Computed values

crystal	case	functional	remark	result
clean W(110)	tetrakis(dimethylamido)hafnium adsorbed on a full inhibitor layer of imidazole (bound by imidazole → C3H3N2* + ½ H2; 6.1 per nm²), less one molecule per cell,, 1.48 nm² surface unit cell, gas-phase pressure of 10 Pa	transition-state theory on r2SCAN+rVV10	not checked against measurements; the inhibitors move aside, over an unknown barrier; with estimated vibrations	log10 of the equilibrium fractional coverage by the intact molecule, ignoring reactions (250 °C) -4.5
clean Ru(0001)	reaction Ru(tmm)(CO)3 → C7H5O3Ru* + H* (by C-H scission; Ru(tmm)(CO)3 = tricarbonyl(trimethylenemethane)ruthenium) at a full inhibitor layer of diethyl disulfide (bound by Et2S2 → 2 C2H5S*; 2.5 per nm²), 1.57 nm² surface unit cell, gas-phase pressure of 10 Pa	transition-state theory on r2SCAN+rVV10	not checked against measurements; an unconfirmed saddle; assumes that the H is carried off; the inhibitors move aside, over an unknown barrier; with estimated vibrations	log10 of the net rate per site in s⁻¹, ignoring competing reactions (150 °C) -8.5; log10 of the net rate per site in s⁻¹, ignoring competing reactions (250 °C) -7.1; log10 of the net rate per site in s⁻¹, ignoring competing reactions (350 °C) -6.2
H-passivated Si(110) with a single H bonded to every outermost Si atom	MoCl5 adsorbed, supercell area of 1.25 nm²	r2SCAN+rVV10	-	shortest distance from the molecule's Mo to the surface's H 2.92 Å; elongation of the molecule's most stretched Mo-Cl bond on adsorption 4 %
a-Si$_{3}$N$_{4}$ slab terminated by NH$_{2}$ (4.3 nm⁻²) and NH (4.3 nm⁻²)	H2O adsorbed on a full inhibitor layer of octylphosphonic acid (bound by OctPO3H2 + NH2* → PC8H18O3* + NH3; 4.3 per nm²), 1.16 nm² surface unit cell, gas-phase pressure of 10 Pa	transition-state theory on r2SCAN+rVV10	this method missed its lab check on layers' densities and losses; one patch of a glass that a learned potential made; the slab has a lower form	log10 of the equilibrium fractional coverage by the intact molecule, ignoring reactions (250 °C) -10.4
Cu(100), with half a layer of Cl in fourfold hollows (c(2×2))	tricarbonyl(trimethylenemethane)ruthenium adsorbed, 1.01 nm² cell	rev-vdW-DF2//r2SCAN+rVV10	not checked against measurements	molecular adsorption energy (negative if bound) -0.38 eV
amorphous HfO2 with 6.7 OH per nm²	reaction O-H* + ZrCp(NMe2)3 → O-Zr(C5H5)(NMe2)2* + HNMe2 (ZrCp(NMe2)3 = (cyclopentadienyl)tris(dimethylamido)zirconium) at a full inhibitor layer of butanethiol (bound by BuSH + OH* → C4H9S* + H2O; 3.3 per nm²), 1.19 nm² cell, gas at 10 Pa	transition-state theory on ωB97M-V//r2SCAN+rVV10	not checked against measurements; a surface atom is drawn up, over an unknown barrier; from a constrained structure, not a true saddle; one patch of a glass that a learned potential made; with estimated vibrations	log10 of the rate constant of the reaction from the adsorbed state in s⁻¹ (250 °C) -7.4
clean distorted cubic-phase TaN(100)	reaction HfCl4 → HfCl3* + Cl* at a full inhibitor layer of pyridine (bound by pyridine → C5H4N* + ½ H2; 5.2 per nm²), 1.54 nm² surface unit cell, gas-phase pressure of 10 Pa	transition-state theory on r2SCAN+rVV10	not checked against measurements; from a constrained structure, not a true saddle; its electronic state is in doubt; the ideal slab's distortion is peculiar to this cell; the product can fall back, so it assumes a further step that takes 1 s; the reference layer relaxed to a lower form; the top may be a constrained point on the way into the layer; with estimated vibrations	log10 of the net rate per site in s⁻¹, ignoring competing reactions (150 °C) -31.7; log10 of the net rate per site in s⁻¹, ignoring competing reactions (250 °C) -28.3; log10 of the net rate per site in s⁻¹, ignoring competing reactions (350 °C) -26.0
bare TiN(100)	reaction TiBr4 → TiBr3* + Br*, 1.16 nm² cell	r2SCAN+rVV10	-	Ti-Br distance at the transition state (a bond that the reaction breaks) 3.96 Å; lower bound on the transition state's imaginary frequency 37 cm-1; zero-point correction to the transition-state energy (relative to the separated reactants) 0.01 eV
hydroxylated wurtzite ZnO(0001), with 5.6 bridging OH per nm²	MoCl5 adsorbed on a full inhibitor layer of aniline (bound by aniline + OH* → C6H6N* + H2O; 4.9 per nm²), less one molecule per cell,, 1.44 nm² cell	transition-state theory on r2SCAN+rVV10	not checked against measurements; the adsorbed precursor is ionized, so this holds only at about one per cell; the polar slab has an unscreened field; with estimated vibrations	Arrhenius activation energy of molecular desorption (400 °C) 0.82 eV; log10 of the prefactor of molecular desorption in s⁻¹ (400 °C) 16.5; log10 of the rate constant of molecular desorption in s⁻¹ (250 °C) 8.6; log10 of the rate constant of molecular desorption in s⁻¹ (400 °C) 10.4; log10 of the rate constant of molecular desorption in s⁻¹ (550 °C) 11.5
amorphous Al$_{2}$O$_{3}$ with 7.2 OH/nm²	WOCl4 adsorbed on a full inhibitor layer of (dimethylamino)trimethylsilane (bound by SiMe3(NMe2) + H* → SiC3H9* + C2H7N; 2.7 per nm²), less one molecule per cell,, supercell area of 1.11 nm²	transition-state theory on r2SCAN+rVV10	not checked against measurements; one patch of a glass that a learned potential made; the adsorbed precursor has a lower state, perhaps behind a barrier; the slab has a lower form; with estimated vibrations	Arrhenius activation energy of molecular desorption (400 °C) 1.34 eV; log10 of the prefactor of molecular desorption in s⁻¹ (400 °C) 17.7; log10 of the rate constant of molecular desorption in s⁻¹ (250 °C) 4.8; log10 of the rate constant of molecular desorption in s⁻¹ (400 °C) 7.7; log10 of the rate constant of molecular desorption in s⁻¹ (550 °C) 9.5
bare Co(0001)	reaction Ru(tmm)(CO)3 → Ru(tmm)(CO)2* + CO* (Ru(tmm)(CO)3 = tricarbonyl(trimethylenemethane)ruthenium) at a full inhibitor layer of 3-hexyne (bound by hexyne → C6H9* + ½ H2; 3.4 per nm²), 1.47 nm² cell	r2SCAN+rVV10	not checked against measurements; the top is only an upper limit; the top may be a constrained point on the way into the layer	transition-state energy (relative to the separated reactants) 2.02 eV
amorphous SiO$_{2}$ with 4.1 OH/nm²	reaction O-H* + Ru(EtCp)2 → O-Ru(EtCp)* + EtCpH (Ru(EtCp)2 = bis(ethylcyclopentadienyl)ruthenium) at a full inhibitor layer of (dimethylamino)dimethyl(octyl)silane (bound by SiMe2(nOct)(NMe2) + H* → SiC10H23* + C2H7N; 2.8 per nm²), 1.45 nm² surface unit cell, gas-phase pressure of 10 Pa	transition-state theory on rev-vdW-DF2//r2SCAN+rVV10	not checked against measurements; from a constrained structure, not a true saddle; one patch of a glass that a learned potential made; the final products' energy is unknown; the slab has a lower form; with estimated vibrations	log10 of the net rate per site in s⁻¹, ignoring competing reactions (150 °C) -85.8; log10 of the net rate per site in s⁻¹, ignoring competing reactions (250 °C) -70.0; log10 of the net rate per site in s⁻¹, ignoring competing reactions (350 °C) -59.3
Ge(100)-(2×1), with one H on each dimer atom	reaction Ge-H* + MoO2Cl2 → Ge-Cl* + MoHO2Cl, 1.28 nm² cell, gas at 10 Pa	transition-state theory on HSE06-D3(BJ)//r2SCAN+rVV10	r2SCAN+rVV10 missed its lab check on sticking probabilities	Arrhenius activation energy of the reaction from the adsorbed state (250 °C) 0.82 eV; log10 of the rate constant of the reaction from the adsorbed state in s⁻¹ (250 °C) 4.3; log10 of the reverse rate constant in s⁻¹ (250 °C) 9.6; log10 of the reaction probability per collision (250 °C) -6.7
(0001) facet of hexagonal La$_{2}$O$_{3}$ bearing 10.0 hydroxyl (OH) groups per square nanometer	reaction O-H* + Ru(tmm)(CO)3 → O-Ru(CO)3(tmm·H)* (Ru(tmm)(CO)3 = tricarbonyl(trimethylenemethane)ruthenium), 1.20 nm² surface unit cell, gas-phase pressure of 10 Pa	transition-state theory on HSE06-D3(BJ)//r2SCAN+rVV10	r2SCAN+rVV10 missed its lab check on sticking probabilities; includes a rearrangement of the surface; the saddle may be that of another motion; the slab has a lower form; the surface has many forms, and lower ones may exist; with estimated vibrations	log10 of the rate constant of the reaction from the adsorbed state in s⁻¹ (250 °C) 2.0
amorphous Ta2O5 with 4.7 OH per nm², carrying the product of O-H* + RuCpEt(CO)2 → O-Ru(C5H5)(CO)2* + C2H6	reaction Ru(C5H5)(CO)2* + H2 → RuH(CO)2* + CpH, 1.27 nm² cell, gas at 10 Pa	transition-state theory on HSE06-D3(BJ)//r2SCAN+rVV10	not checked against measurements; a higher saddle may lie on the way; one patch of a glass that a learned potential made; the slab has a lower form	log10 of the rate constant of the reaction from the adsorbed state in s⁻¹ (250 °C) -1.9
amorphous WO3 with 4.1 OH per nm² (a model of tungsten's native oxide), carrying the product of O-H* + Ru(dmbd)(CO)3 → O-Ru(CO)3(dmbd·H)*	reaction Ru(CO)3(dmbd·H)* + H2 → Ru(CO)2(dmbd·H)(H2)* + CO, 1.46 nm² surface unit cell, gas-phase pressure of 10 Pa	transition-state theory on r2SCAN+rVV10	not checked against measurements; one patch of a glass that a learned potential made; with estimated vibrations	Arrhenius activation energy of desorption of the gaseous product (250 °C) 0.20 eV; log10 of the prefactor of desorption of the gaseous product in s⁻¹ (250 °C) 13.3; log10 of the rate constant of desorption of the gaseous product in s⁻¹ (250 °C) 11.4